compound & symmetry & case & functional & softest optical mode frequency at q = 0 (negative if unstable) [cm-1] & average electronic part of the relative permittivity & zero-frequency electronic refractive index (directional average) \\
\hline
demicheleite-(Cl) (BiSCl) & Pnma & -1.5% biaxial strain in the (001) plane & PBE+D3(BJ) & 32.21 & 7.590 & 2.755 \\